Computed values

CdNiO$_4$Sn (space group Imma) by r²SCAN -> net moment 0.00 μB/atom
Li$_2$O$_4$Te (space group P4$_1$22) by r²SCAN+D4 -> density 4.57 g/cm³, energy above competing phases -46 meV/atom; vs observed: density = 4.48 g/cm³ (tetragonal, distorted inverse spinel, measured density)
Ti5Se4 (space group I4/m), (110) surface by r²SCAN (remark: on (110), next to Ti) -> barrier to splitting adsorbed H2 in r2SCAN 0.69 eV, barrier to splitting gaseous H2 in r2SCAN 0.486 eV, energy of H2's fragments side by side in r2SCAN 0.30 eV, transition-state energy for splitting H2 in r2SCAN 0.49 eV
SSb$_2$Te$_2$(100) (space group Pnma) by band alignment in G0W0 (on r²SCAN's bands) -> ionisation energy by G0W0 at the most stable face 5.28 eV, electron affinity by G0W0 4.60 eV
GaO$_6$Sc$_3$ (space group Ia-3), carriers: electrons by HSE -> electron mass in HSE06, in the lightest direction 0.47 mₑ, electron mass in HSE06, in the heaviest direction 0.47 mₑ, assured density-of-states mass of the electrons in HSE06 0.46 mₑ, complexity factor of the electrons in HSE06 1, assured complexity factor of the electrons in HSE06 1, least vertical distance from the electrons' band to the next, near its edge, in HSE06 1.33 eV
Mg2Sn2AsP3 (space group C2), temperature: 300 by Boltzmann equation in PET-MAD, on a structure that the potential relaxed and DFT didn't -> mean lattice thermal conductivity at 300 K by the Boltzmann equation in a learned potential 13.60 W/(m K), lattice thermal conductivity in its best direction at 300 K by the Boltzmann equation in a learned potential 14.94 W/(m K), lattice thermal conductivity in its worst direction at 300 K by the Boltzmann equation in a learned potential 12.63 W/(m K), ratio of the best direction's lattice thermal conductivity to the worst's at 300 K by the Boltzmann equation in a learned potential 1.18, mean lattice thermal conductivity with one isotope of each element at 300 K by the Boltzmann equation in a learned potential 14.13 W/(m K), mean width of the phonons, as a share of their frequency, at 300 K by the Boltzmann equation in a learned potential 0.76 %
Ba(IO$_3$)$_2$·H$_2$O(20-1) (space group C2/c) by r²SCAN+rVV10 -> semilocal electron affinity 3.01 eV, semilocal ionisation energy 7.18 eV
delafossite AlCuO$_2$ (space group R-3m) by r²SCAN -> density 5.15 g/cm³, energy above competing phases -28 meV/atom, cohesive energy 5.58 eV/atom; vs observed: density = 5.06 g/cm³ (delafossite)
CdFe$_2$MgO$_{24}$P$_6$Ti$_2$ (space group R3) by r²SCAN+U -> density 3.41 g/cm³, energy above competing phases 6 meV/atom
Cu3Ag (space group P4/nmm) by BEEF-vdW -> density 8.87 g/cm³, energy above competing phases 51 meV/atom, states at Fermi level 0.31 per eV per atom
CdLi$_2$Se$_4$Sn (space group I-42m) by r²SCAN+rVV10 (remark: with most of the surface rearranged) -> elongation of the equilibrium shape 1, flatness of the equilibrium shape 1.202, share of the equilibrium shape on its main form of face 30 %, mean surface energy of the equilibrium shape 0.59 J/m², formation energy of a 5 nm particle -0.792 eV per atom, sphericity of the equilibrium shape 0.95
Ir$_2$LiPr$_2$ (space group Immm), neutral iridium vacancy by GGA-PBEsol (remark: 4f moments left out) -> change of the net moment by a vacancy 0.00 μB
B$_6$La$_4$O$_{15}$ (space group C2/c) by r²SCAN -> electronic permittivity 3.62, lowest optical vibration at Γ 57 cm⁻¹, highest vibration at Γ, with the longitudinal shift 1158 cm⁻¹
Ba$_3$Fe$_3$Ge$_2$O$_{14}$Ta (space group P321) by HSE (remark: the magnetic order is undecided) -> net moment 0.22 μB/atom
O$_6$SnZr$_2$ (space group C2/m) by r²SCAN+U -> shear modulus 101 GPa, Young's modulus 262 GPa
C$_{16}$RuTa$_8$Ti$_7$ (space group P-1) by r²SCAN -> shear modulus 217 GPa, Young's modulus 523 GPa
O$_8$SnTi$_3$ (space group P2/m) by the study of doping limits (r²SCAN, against HSE06's band edges) -> p-type doping limit above the valence-band top 1.26 eV, n-type doping limit below the conduction-band bottom 0.01 eV
B$_2$Bi$_4$O$_9$ (space group P2$_1$/c) by r²SCAN -> electronic permittivity by r2SCAN 5.00
HfLa$_4$N$_5$ (space group I4) by r²SCAN -> density 7.80 g/cm³, energy above competing phases 27 meV/atom, cohesive energy 6.22 eV/atom, states at Fermi level 0.21 per eV per atom
Ge$_2$Mn$_2$Y (space group I4/mmm) by r²SCAN -> density 6.30 g/cm³, cohesive energy 4.26 eV/atom; vs observed: density = 6.63 g/cm³ (ThCr2Si2 type, powder, 293 K, from lattice constants, neutron diffraction)
Rb$_3$S$_3$Sb (space group P2$_1$3) by r²SCAN -> density 3.25 g/cm³, energy above competing phases -90 meV/atom, cohesive energy 3.11 eV/atom
Ca2Pd10H (space group Cmm2) by RPBE -> adsorption energy of H by RPBE -0.34 eV, adsorption energy of O by RPBE 0.03 eV, adsorption energy of H less that of O by RPBE -0.37 eV
Hf3PSe3 (space group I4132) by r²SCAN+rVV10 -> shear modulus 62 GPa, Young's modulus 149 GPa
Ba$_2$MgO$_3$ (space group Immm) by r²SCAN -> volume 17.6 Å³/atom
Rb$_2$S$_4$Zn$_3$(001) (space group Ibam) by r²SCAN+rVV10 (remark: may be polar) -> surface energy 1.20 J/m2
Ga4BiAs3 (space group P-43m), (110) surface by r²SCAN+rVV10 -> semilocal electron affinity 4.56 eV, semilocal ionisation energy 4.66 eV
InTi4N3 (space group P63/mmc), (10-10) surface by r²SCAN -> adsorption energy of whole H2 in r2SCAN -0.25 eV
Ba2CdO3 (space group Immm) by r²SCAN -> electrons' distance to the next band at their edge 3.39 eV, holes' least distance to the next band, among the states near their edge 0.90 eV, hole mass in the lightest direction 0.83 mₑ, hole mass in the heaviest direction 11.01 mₑ, distance from the holes' edge to the other spin's 0.00 eV, holes' distance to the next band at their edge 0.98 eV
MnSb$_2$Ti$_4$(110) (space group I4/mcm) by r²SCAN -> work function 4.97 eV
In$_4$Se$_3$ (space group Pnnm) by HSE -> computed least direct gap 0.69 eV, computed band gap with spin-orbit coupling 0.68 eV; vs observed: band gap = 0.65 eV
AlAs$_4$In$_3$ (space group P-43m), germanium incorporated on the aluminum sublattice by a hydrogen-like model (on r²SCAN+rVV10's band mass) (remark: a hydrogen-like estimate) -> defect's donor level by HSE06, below the conduction-band bottom 0.01 eV, defect's deepest level by HSE06, from the nearer band edge 0.01 eV
Fe$_4$Ga$_2$Rh(01-15) (space group R-3m) by r²SCAN -> work function 3.90 eV